Computed values

crystal & space group & system & theory & remark & core-level Mg 2p binding-energy shift (relative to the perfect crystal) [eV] \\
\hline
MgO & Fm-3m & Cu on Mg's site, charge -1, atom: Mg with 6 O at 2.00 to 2.11 Å, 4.2 Å from the defect & HSE06 ΔSCF on r²SCAN geometries & such values missed their lab check, which had only other elements; the frozen core may make Mg's shifts 10 to 20% too large & -0.56 \\